Relaxed structures from a DFT study of the C vacancy at the Si core of the Frank partial of vacancy type in SiC (P63mc)

They can include metastable forms and reference structures, such as a clean host or a free molecule. Learned potentials proposed many of the starting structures, and made any amorphous part.

The defect in the perfect supercell (C383Si384, charge -2), relaxed in r2SCAN:
767
Lattice="15.992 -20.1532 0 15.992 20.1532 0 0 0 12.3107" pbc="T T T"
C 17.808 -15.668 0.001
Si 16.002 -15.099 0.025
C 10.663 -13.23 0.012
C 16.002 -13.197 0.024
C 21.325 -13.222 -0.001
Si 14.221 -12.597 0.014
Si 19.544 -12.591 0.003
C 8.885 -10.703 0.004
C 14.215 -10.695 0.01
C 19.548 -10.693 0.004
Si 10.664 -10.081 0.004
Si 15.993 -10.078 0.008
Si 21.322 -10.076 0.001
C 10.661 -8.188 0.002
C 15.992 -8.184 0.004
C 21.323 -8.186 0.001
Si 12.438 -7.559 0.003
Si 17.768 -7.557 0.003
Si 23.1 -7.557 0
C 12.437 -5.662 0.001
C 17.768 -5.66 0.002
C 23.099 -5.663 0
Si 15.991 -5.039 0.002
Si 21.323 -5.038 0.001
C 21.321 -3.15 0.002
C 26.649 -3.158 0.001
C 15.99 -3.149 0
Si 19.546 -2.519 0.001
Si 24.877 -2.52 0.002
C 30.156 -0.686 0.003
C 19.544 -0.625 0.002
C 24.868 -0.629 0.006
Si 15.991 -0.002 -0.001
Si 21.323 -0.001 0.003
Si 26.651 -0.003 0.004
C 15.992 1.887 -0.001
C 21.321 1.887 0.005
C 26.634 1.883 0.019
Si 17.77 2.518 0.002
Si 23.103 2.516 0.008
Si 28.434 2.496 0.02
C 17.77 4.412 0.002
C 23.101 4.412 0.009
C 28.432 4.404 0.029
Si 15.993 5.036 0
Si 21.328 5.035 0.005
Si 26.668 5.028 0.016
C 15.993 6.924 -0.001
C 21.324 6.925 0.004
Si 19.549 7.556 0.001
Si 24.883 7.552 0.007
C 8.885 9.451 -0.001
Si 21.324 10.075 0
Si 15.019 -17.573 1.427
Si 18.664 -15.097 1.534
Si 11.55 -12.593 1.549
C 11.546 -10.696 1.546
C 22.212 -10.699 1.54
Si 7.998 -10.079 1.541
Si 13.327 -10.078 1.546
Si 18.659 -10.073 1.545
C 7.995 -8.189 1.539
C 13.326 -8.186 1.543
C 18.659 -8.182 1.542
C 23.988 -8.189 1.539
Si 9.773 -7.559 1.54
Si 15.103 -7.558 1.543
Si 20.434 -7.556 1.54
Si 25.765 -7.559 1.538
C 9.771 -5.663 1.537
C 15.102 -5.661 1.541
C 20.434 -5.66 1.54
C 25.763 -5.667 1.538
Si 7.992 -5.038 1.534
Si 13.325 -5.04 1.54
Si 18.657 -5.039 1.541
Si 23.988 -5.039 1.539
C 23.985 -3.152 1.541
C 29.309 -3.17 1.542
C 2.651 -3.14 1.518
C 7.992 -3.15 1.531
C 13.325 -3.15 1.537
C 18.656 -3.149 1.54
Si 6.212 -2.515 1.526
Si 11.547 -2.52 1.535
Si 16.88 -2.519 1.539
Si 22.211 -2.519 1.541
Si 27.54 -2.521 1.539
C 0.848 -0.58 1.469
C 6.215 -0.623 1.522
C 11.549 -0.625 1.533
C 16.879 -0.624 1.539
C 22.206 -0.626 1.543
C 27.526 -0.631 1.547
Si 2.624 0.029 1.488
Si 7.988 0 1.527
Si 13.324 -0.002 1.536
Si 18.657 -0.001 1.54
Si 23.987 -0.002 1.545
Si 29.307 0.003 1.535
C 2.611 1.911 1.47
C 7.996 1.889 1.529
C 13.327 1.887 1.536
C 18.657 1.887 1.541
Si 4.403 2.526 1.501
Si 9.769 2.518 1.533
Si 15.103 2.518 1.538
Si 20.436 2.518 1.544
C 4.447 4.421 1.534
C 9.774 4.413 1.535
C 15.104 4.412 1.538
C 20.435 4.413 1.544
Si 7.994 5.037 1.534
Si 13.327 5.036 1.537
Si 18.66 5.036 1.541
Si 23.994 5.034 1.549
C 7.997 6.927 1.537
C 13.328 6.924 1.537
C 18.659 6.925 1.54
C 23.989 6.925 1.546
Si 6.217 7.557 1.538
Si 11.55 7.556 1.536
Si 16.882 7.556 1.538
Si 22.215 7.555 1.543
C 11.55 9.449 1.537
C 16.881 9.449 1.536
C 22.211 9.451 1.54
Si 7.995 10.075 1.538
Si 13.327 10.074 1.536
Si 18.658 10.076 1.537
C 13.326 11.96 1.536
C 18.657 11.963 1.535
Si 15.103 12.595 1.534
Si 20.432 12.599 1.535
C 15.101 14.484 1.53
C 20.429 14.493 1.531
Si 13.323 15.109 1.538
Si 18.648 15.125 1.526
Si 16.859 17.666 1.5
C 15.086 -15.669 1.583
Si 13.324 -15.103 1.563
C 13.318 -13.209 1.554
C 18.665 -13.204 1.551
Si 16.884 -12.584 1.555
C 16.884 -10.686 1.551
C 23.979 1.886 1.551
C 29.247 1.884 1.589
Si 25.763 2.514 1.555
C 25.764 4.412 1.555
Si 15.973 -20.123 3.025
C 15.962 -18.242 3.015
Si 17.735 -17.622 3.023
C 3.532 -0.611 3.039
C 5.312 1.893 3.049
C 17.764 -15.724 3.07
Si 15.981 -15.1 3.097
C 10.659 -13.225 3.09
C 15.997 -13.206 3.098
C 21.325 -13.223 3.078
Si 14.217 -12.594 3.09
Si 19.546 -12.589 3.085
C 8.884 -10.701 3.082
C 14.215 -10.695 3.087
C 19.549 -10.692 3.086
Si 10.662 -10.078 3.084
Si 15.993 -10.075 3.088
Si 21.323 -10.075 3.08
C 10.66 -8.187 3.081
C 15.991 -8.183 3.084
C 21.324 -8.186 3.079
Si 7.106 -7.556 3.076
Si 12.438 -7.558 3.082
Si 17.768 -7.556 3.081
Si 23.1 -7.557 3.078
C 7.103 -5.661 3.073
C 12.436 -5.662 3.079
C 17.768 -5.66 3.08
C 23.099 -5.663 3.079
Si 5.324 -5.033 3.069
Si 10.659 -5.039 3.076
Si 15.991 -5.039 3.08
Si 21.323 -5.038 3.079
Si 26.653 -5.04 3.077
C 10.659 -3.15 3.073
C 21.321 -3.15 3.08
C 26.649 -3.155 3.08
C 5.321 -3.146 3.063
C 15.99 -3.149 3.078
Si 3.537 -2.504 3.054
Si 8.879 -2.518 3.069
Si 14.213 -2.52 3.076
Si 19.545 -2.519 3.08
Si 24.876 -2.519 3.081
C 8.882 -0.624 3.066
C 14.214 -0.625 3.075
C 19.543 -0.625 3.08
C 24.868 -0.627 3.085
C 30.195 -0.624 3.073
Si 5.31 0.006 3.053
Si 10.657 -0.001 3.07
Si 15.991 -0.002 3.077
Si 21.323 -0.001 3.082
Si 26.649 0.001 3.086
C 10.662 1.887 3.071
C 15.992 1.887 3.077
C 21.32 1.887 3.085
C 26.628 1.887 3.106
Si 7.092 2.519 3.061
Si 12.437 2.518 3.074
Si 17.77 2.518 3.08
Si 23.101 2.517 3.09
Si 28.411 2.516 3.106
C 7.108 4.415 3.072
C 12.439 4.412 3.075
C 17.77 4.413 3.08
C 23.1 4.413 3.089
C 28.422 4.416 3.103
Si 5.327 5.037 3.072
Si 10.66 5.036 3.074
Si 15.994 5.036 3.077
Si 21.327 5.036 3.084
Si 26.655 5.034 3.094
C 10.662 6.925 3.075
C 15.993 6.924 3.077
C 21.324 6.925 3.082
Si 8.883 7.556 3.075
Si 14.216 7.556 3.075
Si 19.548 7.556 3.079
Si 24.88 7.555 3.086
C 14.216 9.449 3.075
C 8.885 9.451 3.077
C 19.546 9.451 3.076
Si 10.661 10.074 3.076
Si 15.993 10.076 3.075
Si 21.324 10.076 3.077
C 10.66 11.961 3.076
C 15.992 11.962 3.073
C 21.321 11.965 3.075
Si 12.437 12.593 3.076
Si 17.767 12.6 3.071
C 12.434 14.482 3.076
C 17.765 14.492 3.067
Si 15.989 15.125 3.063
C 15.987 17.012 3.054
Si 14.209 17.64 3.069
Si 15.101 -17.631 4.6
C 15.104 -15.734 4.638
Si 13.329 -15.121 4.636
Si 18.648 -15.117 4.612
C 13.328 -13.226 4.631
C 18.659 -13.222 4.622
Si 11.554 -12.6 4.628
Si 16.881 -12.594 4.633
C 11.55 -10.701 4.623
C 16.883 -10.694 4.629
C 22.213 -10.7 4.618
Si 7.998 -10.079 4.62
Si 13.329 -10.08 4.625
Si 18.658 -10.076 4.623
C 7.995 -8.189 4.616
C 13.326 -8.187 4.622
C 18.657 -8.184 4.62
C 23.988 -8.189 4.616
Si 9.772 -7.558 4.619
Si 15.103 -7.558 4.622
Si 20.434 -7.557 4.618
Si 25.765 -7.558 4.615
C 9.77 -5.662 4.615
C 15.102 -5.661 4.619
C 20.433 -5.661 4.618
C 25.763 -5.666 4.616
Si 7.992 -5.038 4.612
Si 13.325 -5.04 4.618
Si 18.656 -5.039 4.619
Si 23.988 -5.039 4.618
C 23.985 -3.152 4.62
C 29.315 -3.152 4.612
C 2.658 -3.144 4.598
C 7.991 -3.149 4.607
C 13.325 -3.15 4.615
C 18.656 -3.149 4.618
Si 6.209 -2.515 4.602
Si 11.547 -2.52 4.612
Si 16.879 -2.519 4.617
Si 22.211 -2.519 4.62
Si 27.541 -2.517 4.617
C 0.873 -0.611 4.579
C 6.211 -0.622 4.594
C 11.549 -0.625 4.609
C 16.879 -0.624 4.617
C 22.208 -0.625 4.622
C 27.538 -0.626 4.622
Si 2.648 0.011 4.584
Si 7.986 0 4.602
Si 13.325 -0.002 4.613
Si 18.657 -0.001 4.619
Si 23.988 -0.001 4.625
Si 29.319 0.004 4.618
C 2.648 1.898 4.578
C 7.992 1.888 4.6
C 13.327 1.887 4.612
C 18.657 1.888 4.62
C 23.981 1.887 4.633
C 29.313 1.89 4.638
Si 4.425 2.52 4.592
Si 9.768 2.518 4.607
Si 15.103 2.518 4.615
Si 20.436 2.518 4.623
Si 25.763 2.516 4.64
C 4.44 4.417 4.609
C 9.774 4.413 4.612
C 15.105 4.412 4.616
C 20.435 4.413 4.623
C 25.764 4.413 4.636
Si 7.994 5.036 4.611
Si 13.327 5.036 4.614
Si 18.66 5.036 4.619
Si 23.993 5.035 4.629
C 7.998 6.926 4.614
C 13.328 6.924 4.614
C 18.659 6.925 4.617
C 23.989 6.926 4.625
Si 6.218 7.556 4.616
Si 11.55 7.556 4.614
Si 16.882 7.556 4.615
Si 22.215 7.556 4.621
C 11.551 9.45 4.614
C 16.881 9.45 4.614
C 22.211 9.451 4.617
Si 7.996 10.075 4.616
Si 13.328 10.075 4.614
Si 18.658 10.077 4.614
C 13.327 11.961 4.614
C 18.657 11.964 4.611
Si 15.104 12.598 4.61
Si 20.433 12.598 4.612
C 15.102 14.49 4.605
C 20.43 14.492 4.609
Si 13.325 15.117 4.611
Si 18.652 15.123 4.605
Si 16.87 17.65 4.593
Si 15.991 -20.146 6.139
Si 17.763 -17.638 6.138
Si 5.326 -5.036 6.147
C 5.326 -3.15 6.142
Si 3.545 -2.513 6.137
Si 8.879 -2.519 6.146
C 3.548 -0.622 6.126
C 8.882 -0.624 6.141
Si 5.321 0.002 6.134
Si 10.657 -0.001 6.146
C 5.33 1.89 6.13
C 10.662 1.887 6.146
Si 7.102 2.518 6.14
Si 12.437 2.518 6.15
C 7.109 4.414 6.148
Si 5.326 5.035 6.149
C 15.992 11.962 6.149
Si 17.768 12.598 6.149
C 17.767 14.489 6.145
Si 15.989 15.119 6.143
C 15.989 17.001 6.137
C 15.988 -18.261 6.159
C 17.772 -15.739 6.156
Si 15.99 -15.13 6.184
C 10.665 -13.229 6.168
C 15.994 -13.231 6.172
C 21.325 -13.226 6.154
Si 14.219 -12.605 6.173
Si 19.543 -12.599 6.16
C 8.886 -10.703 6.159
C 14.216 -10.703 6.165
C 19.547 -10.699 6.16
Si 10.665 -10.082 6.162
Si 15.993 -10.081 6.167
Si 21.322 -10.078 6.157
C 10.661 -8.19 6.158
C 15.991 -8.187 6.161
C 21.322 -8.188 6.157
Si 7.107 -7.558 6.154
Si 12.438 -7.56 6.16
Si 17.767 -7.557 6.159
Si 23.099 -7.558 6.156
C 7.105 -5.663 6.151
C 12.436 -5.663 6.156
C 17.767 -5.661 6.157
C 23.098 -5.663 6.156
Si 10.659 -5.04 6.154
Si 15.99 -5.039 6.157
Si 21.322 -5.039 6.157
Si 26.654 -5.038 6.154
C 10.659 -3.15 6.15
C 21.321 -3.15 6.158
C 26.651 -3.153 6.156
C 15.99 -3.149 6.156
Si 14.213 -2.52 6.154
Si 19.545 -2.519 6.157
Si 24.878 -2.518 6.158
C 14.214 -0.625 6.152
C 19.544 -0.624 6.158
C 24.876 -0.625 6.162
C 30.204 -0.626 6.156
Si 15.991 -0.001 6.155
Si 21.323 -0.001 6.16
Si 26.66 0 6.166
C 15.991 1.887 6.155
C 21.321 1.888 6.164
C 26.66 1.887 6.176
Si 17.769 2.518 6.158
Si 23.104 2.517 6.17
Si 28.45 2.514 6.191
C 12.44 4.412 6.152
C 17.77 4.413 6.157
C 23.102 4.413 6.168
C 28.438 4.411 6.182
Si 10.661 5.036 6.15
Si 15.993 5.036 6.155
Si 21.328 5.036 6.163
Si 26.665 5.03 6.175
C 10.663 6.925 6.152
C 15.993 6.924 6.154
C 21.324 6.925 6.16
Si 8.884 7.556 6.152
Si 14.216 7.556 6.153
Si 19.549 7.556 6.156
Si 24.883 7.553 6.164
C 14.216 9.449 6.152
C 8.886 9.451 6.154
C 19.547 9.45 6.153
Si 10.662 10.075 6.153
Si 15.993 10.075 6.152
Si 21.324 10.075 6.155
C 10.662 11.962 6.153
C 21.322 11.964 6.152
Si 12.438 12.595 6.152
C 12.437 14.487 6.151
Si 14.213 17.638 6.151
C 15.116 -15.752 7.73
Si 13.344 -15.135 7.729
Si 18.653 -15.124 7.701
C 13.333 -13.235 7.713
C 18.661 -13.228 7.698
Si 11.56 -12.606 7.709
Si 16.878 -12.61 7.715
C 11.552 -10.705 7.701
C 16.882 -10.704 7.704
C 22.213 -10.7 7.694
Si 7.999 -10.081 7.697
Si 13.331 -10.085 7.705
Si 18.656 -10.079 7.698
C 7.996 -8.191 7.694
C 13.326 -8.191 7.699
C 18.656 -8.187 7.697
C 23.988 -8.19 7.694
Si 9.773 -7.56 7.696
Si 15.103 -7.559 7.699
Si 20.433 -7.558 7.696
Si 25.765 -7.559 7.692
C 9.771 -5.664 7.693
C 15.102 -5.662 7.696
C 20.433 -5.662 7.696
C 25.763 -5.666 7.692
Si 7.994 -5.039 7.689
Si 13.325 -5.04 7.695
Si 18.656 -5.039 7.696
Si 23.988 -5.039 7.694
C 2.664 -3.155 7.678
C 7.994 -3.151 7.685
C 13.324 -3.15 7.692
C 23.986 -3.151 7.696
C 29.317 -3.155 7.69
C 18.656 -3.15 7.696
Si 6.214 -2.517 7.681
Si 11.546 -2.52 7.69
Si 16.879 -2.519 7.695
Si 22.212 -2.519 7.696
Si 27.544 -2.518 7.696
C 0.889 -0.636 7.665
C 6.22 -0.625 7.673
C 11.548 -0.625 7.687
C 16.879 -0.624 7.694
C 22.21 -0.624 7.698
C 27.544 -0.628 7.701
Si 2.66 0.002 7.671
Si 7.992 0 7.68
Si 13.324 -0.002 7.69
Si 18.657 -0.001 7.696
Si 23.992 0 7.701
Si 29.331 -0.002 7.711
C 2.679 1.887 7.664
C 8.004 1.888 7.677
C 13.326 1.887 7.69
C 18.656 1.888 7.697
C 23.995 1.888 7.707
C 29.336 1.88 7.73
Si 4.443 2.517 7.676
Si 9.773 2.518 7.684
Si 15.103 2.518 7.693
Si 20.435 2.518 7.7
Si 25.788 2.514 7.721
C 4.447 4.414 7.687
C 9.776 4.413 7.688
C 15.104 4.412 7.693
C 20.435 4.413 7.7
C 25.775 4.411 7.715
Si 7.996 5.037 7.687
Si 13.327 5.036 7.692
Si 18.66 5.036 7.697
Si 24 5.032 7.707
C 7.999 6.927 7.69
C 13.328 6.924 7.692
C 18.659 6.925 7.695
C 23.992 6.923 7.703
Si 6.219 7.557 7.692
Si 11.55 7.555 7.691
Si 16.882 7.556 7.693
Si 22.217 7.554 7.699
C 11.55 9.449 7.692
C 16.881 9.449 7.691
C 22.213 9.45 7.695
Si 7.996 10.075 7.693
Si 13.327 10.074 7.691
Si 18.658 10.075 7.691
C 13.326 11.959 7.69
C 18.657 11.961 7.688
Si 15.103 12.594 7.687
Si 20.434 12.595 7.69
C 15.102 14.483 7.682
C 20.433 14.488 7.687
Si 13.326 15.115 7.689
Si 18.655 15.116 7.684
Si 16.877 17.636 7.678
Si 15.132 -17.655 7.775
Si 17.775 -17.656 9.225
C 17.785 -15.748 9.239
C 10.67 -13.235 9.247
C 21.327 -13.223 9.23
Si 19.546 -12.592 9.233
C 8.887 -10.705 9.237
C 14.218 -10.707 9.243
C 19.549 -10.694 9.234
Si 10.666 -10.084 9.24
Si 15.993 -10.082 9.242
Si 21.323 -10.076 9.233
C 10.661 -8.191 9.236
C 15.991 -8.188 9.237
C 21.323 -8.186 9.234
Si 7.108 -7.559 9.232
Si 12.438 -7.561 9.236
Si 17.767 -7.558 9.236
Si 23.099 -7.557 9.233
C 7.107 -5.665 9.228
C 12.436 -5.663 9.234
C 17.767 -5.661 9.235
C 23.099 -5.663 9.233
Si 5.329 -5.039 9.226
Si 10.659 -5.04 9.231
Si 15.99 -5.04 9.235
Si 21.323 -5.039 9.234
Si 26.653 -5.04 9.23
C 5.331 -3.153 9.22
C 10.659 -3.151 9.228
C 21.321 -3.15 9.235
C 26.65 -3.157 9.231
C 15.99 -3.15 9.233
Si 3.549 -2.518 9.218
Si 8.88 -2.519 9.225
Si 14.213 -2.52 9.232
Si 19.546 -2.519 9.235
Si 24.879 -2.518 9.235
C 3.561 -0.629 9.206
C 8.883 -0.624 9.222
C 14.213 -0.625 9.23
C 19.544 -0.624 9.235
C 24.874 -0.625 9.237
C 30.212 -0.633 9.242
Si 0.017 0.006 9.226
Si 5.329 0.003 9.213
Si 10.657 -0.001 9.226
Si 15.99 -0.001 9.232
Si 21.324 -0.001 9.236
Si 26.661 0.001 9.245
C 5.356 1.889 9.205
C 10.662 1.888 9.226
C 15.991 1.887 9.233
C 21.322 1.888 9.238
Si 7.115 2.519 9.215
Si 12.437 2.518 9.229
Si 17.769 2.518 9.235
Si 23.105 2.517 9.242
C 7.115 4.415 9.225
C 12.44 4.412 9.23
C 17.769 4.413 9.235
C 23.102 4.412 9.243
Si 5.332 5.037 9.226
Si 10.661 5.036 9.229
Si 15.993 5.036 9.233
Si 21.328 5.035 9.239
C 10.662 6.925 9.23
C 15.993 6.924 9.232
C 21.325 6.924 9.237
Si 24.888 7.549 9.242
Si 8.883 7.556 9.23
Si 14.216 7.555 9.231
Si 19.549 7.556 9.234
C 14.216 9.448 9.23
C 19.547 9.45 9.231
C 8.885 9.451 9.232
Si 10.661 10.074 9.231
Si 15.992 10.074 9.23
Si 21.325 10.073 9.232
C 10.661 11.96 9.231
C 15.992 11.959 9.227
C 21.323 11.961 9.229
Si 12.438 12.592 9.228
Si 17.769 12.594 9.227
C 12.435 14.481 9.226
C 17.768 14.484 9.223
Si 15.988 15.11 9.221
C 15.988 16.984 9.213
Si 14.217 17.634 9.232
C 16.037 -18.295 9.292
Si 15.993 -15.167 9.301
C 15.999 -13.242 9.254
Si 14.225 -12.615 9.256
C 26.677 1.887 9.259
Si 28.503 2.498 9.311
C 28.454 4.4 9.269
Si 26.68 5.022 9.257
C 0.914 -0.685 10.719
Si 2.661 0.004 10.744
C 2.734 1.885 10.718
Si 4.46 2.518 10.744
Si 16.885 17.617 10.747
C 15.145 -15.775 10.849
Si 13.383 -15.166 10.815
Si 18.668 -15.101 10.771
C 13.337 -13.242 10.793
C 18.667 -13.208 10.768
Si 11.566 -12.611 10.786
Si 16.882 -12.597 10.785
C 11.552 -10.706 10.779
C 16.883 -10.694 10.779
C 22.212 -10.699 10.772
Si 7.999 -10.081 10.774
Si 13.33 -10.083 10.78
Si 18.657 -10.077 10.775
C 7.996 -8.191 10.771
C 13.326 -8.188 10.775
C 18.658 -8.185 10.774
C 23.988 -8.19 10.771
Si 9.773 -7.56 10.773
Si 15.103 -7.559 10.776
Si 20.434 -7.557 10.773
Si 25.765 -7.559 10.77
C 9.771 -5.663 10.77
C 15.102 -5.661 10.774
C 20.434 -5.661 10.773
C 25.764 -5.667 10.77
Si 7.993 -5.039 10.767
Si 13.325 -5.04 10.772
Si 18.657 -5.039 10.773
Si 23.989 -5.039 10.772
C 2.673 -3.169 10.757
C 7.994 -3.151 10.764
C 13.325 -3.15 10.77
C 23.986 -3.152 10.773
C 29.311 -3.17 10.761
C 18.656 -3.15 10.773
Si 6.214 -2.516 10.76
Si 11.546 -2.52 10.768
Si 16.879 -2.52 10.772
Si 22.212 -2.519 10.774
Si 27.541 -2.522 10.771
C 6.218 -0.623 10.756
C 11.548 -0.625 10.766
C 16.879 -0.624 10.771
C 22.208 -0.625 10.775
C 27.528 -0.639 10.775
Si 7.99 0.001 10.761
Si 13.324 -0.002 10.768
Si 18.657 -0.001 10.773
Si 23.99 -0.002 10.777
Si 29.315 0.005 10.791
C 7.999 1.889 10.761
C 13.326 1.887 10.769
C 18.657 1.887 10.774
C 23.986 1.886 10.78
Si 9.771 2.518 10.765
Si 15.103 2.518 10.771
Si 20.436 2.518 10.776
Si 25.775 2.511 10.788
C 4.457 4.418 10.762
C 9.775 4.413 10.767
C 15.104 4.412 10.771
C 20.435 4.413 10.777
C 25.769 4.409 10.788
Si 7.995 5.036 10.766
Si 13.327 5.036 10.77
Si 18.66 5.036 10.774
Si 23.998 5.032 10.782
C 7.998 6.927 10.769
C 13.327 6.924 10.77
C 18.659 6.924 10.773
C 23.991 6.923 10.779
Si 6.217 7.557 10.77
Si 11.549 7.555 10.769
Si 16.882 7.556 10.771
Si 22.217 7.554 10.775
C 11.55 9.449 10.77
C 16.881 9.449 10.769
C 22.212 9.45 10.773
Si 7.995 10.075 10.771
Si 13.326 10.074 10.769
Si 18.658 10.075 10.77
C 13.326 11.959 10.768
C 18.658 11.96 10.767
Si 15.103 12.593 10.766
Si 20.435 12.593 10.768
C 15.101 14.48 10.762
C 20.437 14.483 10.764
Si 13.325 15.108 10.764
Si 18.659 15.11 10.762
C 29.359 1.858 10.854
Si 15.413 -17.861 11.307
Si 17.703 -17.57 12.165
Si 31.904 0.049 12.169
Si 7.107 -7.558 12.309
C 7.106 -5.663 12.306
Si 5.327 -5.036 12.302
Si 10.659 -5.04 12.309
Si 26.654 -5.041 12.309
C 10.659 -3.15 12.306
C 5.328 -3.15 12.299
Si 3.545 -2.513 12.293
Si 8.88 -2.518 12.303
Si 14.213 -2.52 12.309
C 3.55 -0.622 12.287
C 8.883 -0.624 12.301
C 14.214 -0.625 12.308
Si 5.32 0.005 12.293
Si 10.657 -0.001 12.304
C 5.336 1.892 12.295
C 10.662 1.888 12.305
Si 7.103 2.52 12.302
Si 12.437 2.518 12.307
C 7.111 4.416 12.305
C 12.439 4.413 12.308
Si 5.328 5.038 12.304
Si 10.66 5.036 12.307
C 10.662 6.925 12.308
Si 8.883 7.556 12.308
Si 14.216 7.556 12.309
C 14.215 9.448 12.308
C 19.547 9.45 12.309
Si 10.661 10.074 12.309
Si 15.992 10.074 12.308
C 10.66 11.961 12.309
C 15.992 11.959 12.306
C 21.322 11.963 12.309
Si 12.438 12.593 12.307
Si 17.768 12.595 12.305
C 12.436 14.482 12.306
C 17.767 14.485 12.301
Si 15.988 15.114 12.3
C 15.983 16.989 12.289
Si 14.198 17.616 12.306
